the reaction Rh(Me-amd)* + O* → Rh* + CH3NC(CH3)(O)NCH3* on Rh(111) (Me-amd: N,N'-dimethylacetamidinate) was studied in rev-vdW-DF2 (remark: this method puts whole depositions too far uphill), where its reaction energy with each species adsorbed separately equals 1.02 eV.
Within DFT-r2SCAN, an O atom (bonded to 2 In and 1 Ga; 3.80 Å from the defect) at an O vacancy (charge 0; the missing O was bonded to 2 In and 1 Ga; nearest metals In at 1.7 Å, In at 1.8 Å, Ga at 2.4 Å, Ga at 3.5 Å and In at 3.7 Å) in a-InGaZnO4 model prepared by cooling at 270 K/ps (remark: not checked against measurements; a learned potential made the glass; includes a lasting rearrangement of the glass; with the core hole its sign may differ) is found to have an initial-state oxygen 1s core-electron binding energy minus its mean value in the film without defects of -0.53 eV and an O 1s binding energy shift in the initial-state approximation, relative to the same atom without the defect of 0.43 eV.
Within scalar-relativistic LDA, a single gas-phase pair of neutral B and Mo atoms (lowest electronic state found, relative to the separate atoms) (remark: not checked against measurements) is found to have a two-body interaction energy at 1.5 Å separation of -2.062 eV and a two-body interaction energy at 1.6 Å separation of -3.016 eV.
P-doped 3C-SiC (F-43m) with 3.7% of the C sites substituted (1.8×10²¹ cm⁻³) (periodic array of neutral dopants, at the undoped r2SCAN lattice, no spin-orbit coupling) was studied in TASK on r2SCAN geometries (remark: the same calculation in HSE06 missed its lab check), where its rigid-band electron optical effective mass of the undoped host at equal carrier density equals 0.356 m₀ and its unscreened intraband plasma energy ħω_p of the dopant-free host with the Fermi level rigidly shifted to the same electron density equals 2.63 eV.
gaseous BMeI2 (name: diiodo(methyl)borane) was studied in ωB97M-V//ωB97X-D3(BJ), where its cation relaxation energy (E_rearranged − E_neutral geometry) equals -0.35 eV and its anion relaxation energy (E_relaxed − E_neutral geometry) equals -0.40 eV.
Within ωB97X-D3(BJ), gaseous Zr(NMe2)2(OH)2⁻ (doublet, anion of: bis(dimethylamido)dihydroxozirconium) (remark: the ion is at best metastable) is found to have a center-to-ligand Zr-N separation of 2.137 Å, a center-to-ligand Zr-O separation of 2.044 Å, a nitrogen–zirconium–nitrogen angle of 94 °, a smallest N–Zr–O valence angle of 93 °, a widest angle at zirconium between Zr–N and Zr–O bonds of 147 ° and an oxygen–zirconium–oxygen angle of 100 °.
Within r2SCAN+rVV10, the band of the bend of GeH bonded to three Si (2 modes per cell) at the reacting site after the step AsH3(g) → AsH2* + H* (at the two atoms of one dimer (bare Si and bare Ge)) on (2×1) reconstruction of clean Si(001) (2.4 nm² cell) (remark: not checked against measurements; this method's intensities are noisy on Si and Ge, and weak ones by twofold or more; the product may have lower forms) is found to have an integrated IR absorption intensity per cell, polarised along the surface normal of 0.2 km/mol.
iridium(III) iodide (IrI3) (Fddd) was studied in rev-vdW-DF2, where its minimum I-Ir distance equals 2.683 Å.
Within RPBE ΔSCF on r2SCAN+rVV10 geometries, an O atom (bonded to 3 Cu of the surface) of reacted O3 (split into O2 (on Cu) and O (on Cu)) on bare Cu(111) surface (coverage 1.14 per nm²) (remark: other products may be lower) is found to have an O 1s core-level binding energy relative to E_F (calibrated against one experimental peak) of 528.80 eV.
Within RPBE//r2SCAN+rVV10, the etch step (*C)3SiH + H2O(g) → (*C)3Si(OH) + H2(g) (H2O replacing H) on 4H-SiC(0001) surface with each topmost Si atom terminated by one H atom (0.98 nm² cell) (remark: not checked against measurements; on the hexagonally stacked one of this polytype's two terraces) is found to have an initial-state adsorption energy E_ad (negative for binding) of 0.02 eV, an E_rxn (non-interacting products minus non-interacting reactants) of -0.61 eV, an E(adsorbed products) − E(separated reactants) of -0.61 eV and a desorption energy of the gas-phase product of 0.00 eV.
Within ωB97M-V//ωB97X-D3(BJ), the gas-phase reaction Al(CH3CH(CH3)O)(CH3)2 + Si(OH)(CH3)(OSiH3)2 → Al(OSi(CH3)(OSiH3)2)(CH3CH(CH3)O)(CH3) + CH4 (second reactant: a molecular model of a silanol beside a methyl; surface modeled: a low-k organosilicate) is found to have a κ_Eckart (highest TS, 100 °C) of 1, a κ_Eckart (highest TS, 200 °C) of 1, a κ_Eckart (highest TS, 300 °C) of 1 and a κ_Eckart (highest TS, 400 °C) of 1.
A C atom (bonded to H, 2 C and Mg; one of 5 alike) of intact adsorbed MgCp2 on hydroxylated α-Al2O3(0001), with 15.3 bridging OH per nm² (coverage 0.73 per nm²) was studied in HSE06 ΔSCF on r2SCAN+rVV10 geometries (remark: its lab check passed, but had no case like this; partly dissociated, with a bond stretched by over 18%), where its C 1s BE (vs. E_vac of the adsorbate-free surface, one-point calibration to experiment) equals 287.82 eV.
An O atom (bonded to 3 In and 1 Ga; 3.25 Å from the defect) at interstitial H (charge -1; as a hydroxyl; nearest metals Ga at 2.4 Å, Ga at 2.5 Å, In at 2.6 Å, Zn at 3.0 Å and In at 3.1 Å) in a-InGaZnO (In:Ga:Zn = 5:1:3) was studied in DFT-r2SCAN (remark: not checked against measurements; a learned potential made the glass; it may ionize in a larger cell; metals trap two of the electrons, and in HSE06 such forms are almost never as stable as charge +1; includes a lasting rearrangement of the glass; without the cell's charged background, about 0.2 eV higher per unit of positive charge; with the core hole its sign may differ), where its initial-state oxygen 1s core-electron binding energy minus its mean value in the film without defects equals -0.13 eV and its O 1s binding energy shift in the initial-state approximation, relative to the same atom without the defect equals 0.18 eV.
wurtzite AlN alloyed with Zn and Hf at 16.7% and 16.7% of the cation sites, respectively ((0001) film at -1% biaxial strain, one quasi-random Al32Zn8Hf8N48 cell) was studied in DFT (LDA) (remark: not checked against measurements), where its static relative permittivity ε_r normal to c at constant strain equals 9.78 and its ε_∥(0) for E ∥ c at fixed strain equals 13.08.
the gas-phase reaction Al(CH3)2Cl → Al(CH3) + CH3Cl was studied in RPBE//PBE0-D3(BJ) (remark: not checked against measurements), where its ΔH_r(T = 298 K) equals 317.9 kJ mol⁻¹.
Within DFT-r2SCAN, Co at the coincidence interface of Mo(110) with β-Si3N4(0001) (one solute atom per 1.05 nm², matched at 15:2 surface cells, rotated by 19.5°, Si3N4 strained by 3.6% and 1.5%) (remark: this method missed its lab check; an idealized interface, with no sites tried inside the Si3N4; includes a transfer of charge that parted faces wouldn't have) is found to have a Rice-Wang strengthening energy per solute atom (positive = strengthening, negative = embrittling), solute remaining on the Si3N4 surface of 0.16 eV and a change in work of separation per unit area, solute on the Si3N4 fracture surface of 0.02 J/m2.